DFT results

Calculations on cubic FeOSc3 (Pm-3m, No. 221) with r2SCAN+rVV10 yield a magnetic moment of 0.23 Bohr magnetons per atom.
Calculations on rhombohedral CsLuSeTe (R3m, No. 160) with DFT (LDA) yield an electron band mass of 0.44 m₀.
Calculations on ScZrRh2 (Fm-3m) with DFT-HSE06 (remark: doubtful: it includes the strain energy of another functional's geometry) yield a formation enthalpy of -1.09 eV per atom.
Calculations on monoclinic Li2Pb2S3 (C2/m, No. 12) with r2SCAN+rVV10 yield a hole effective mass mh* harmonically averaged over directions of 0.606 m₀.
Calculations on rhombohedral AlHKSb (R3m, No. 160) with vdW-DF3-opt1 yield an elastic stiffness c13 of 10.63 GPa, an elastic stiffness c33 of 45.47 GPa, an elastic stiffness c44 of 11.54 GPa, a polycrystalline Poisson's ratio ν (Hill average) of 0.258, a longitudinal wave velocity of the polycrystalline aggregate of 4.076 km s⁻¹ and a transverse elastic wave velocity in the polycrystal of 2.328 km s⁻¹.
With PET-OMat-S (machine-learned potential), we obtain for tetragonal Mo2Nb2Ta (I4/mmm, No. 139) a cell volume per atom of 17.2 Å^3/atom.
Calculations on tetragonal magnesium molybdate (I4_1/a, No. 88) with DFT-PBEsol yield an elastic stiffness c33 of 126.6 GPa, an elastic stiffness c44 of 13.16 GPa, a polycrystalline Poisson's ratio ν (Hill average) of 0.433, a longitudinal wave velocity of the polycrystalline aggregate of 5.074 km s⁻¹, a transverse elastic wave velocity in the polycrystal of 1.744 km s⁻¹ and a Debye temperature (elastic) of 266.9 K.
Calculations on cubic ordered HgTe0.75S0.25 (P-43m, No. 215) with PET-OMat-S+D3(BJ) (machine-learned potential) yield an ω_max(Γ) of the simulation cell of 213.9 1/cm and a mixing energy relative to HgTe and HgS in the F-43m structure of 13.65 meV atom⁻¹.
With DFT-PBEsol, we obtain for tetragonal BaCdSe4Ti (P4/nbm, No. 125) (remark: without LO-TO splitting) a highest-frequency Γ mode without LO–TO splitting of 340 1/cm.
Calculations on rhombohedral HfMgN2 (R-3m, No. 166) (at 2.5 GPa) with SevenNet-l3i5 (machine-learned potential) (remark: without LO-TO splitting) yield a highest-frequency Γ mode without LO–TO splitting of 646 1/cm.
With DFT-r2SCAN, we obtain for hexagonal BrF2Rb (P6_3/mmc, No. 194) (+2% biaxial strain in the (0001) plane, other dimensions held) a total energy per atom referenced to zero strain of 2.299 meV atom⁻¹ and an average in-plane stress (σxx + σyy)/2 (tensile > 0) of 0.645 GPa.
Calculations on cubic Co4IrMn (F-43m, No. 216) with DFT-PBEsol yield a wavenumber of the lowest-lying optical phonon at the Brillouin zone centre (negative if imaginary) of 115.2 1/cm.